We ran hybrid DFT (HSE06) on spinel ZnFe₂O₄ and found that its computed direct band gap is 2.93 eV, its D_calc is 5.32 g/cm³ and its energy relative to competing phases is -4 meV atom⁻¹. As measured, ZnFe2O4 (Fd-3m) has a smallest direct gap of 2.3 eV (spinel, optical) and a density of 5.33 g/cm³ (spinel, X-ray density).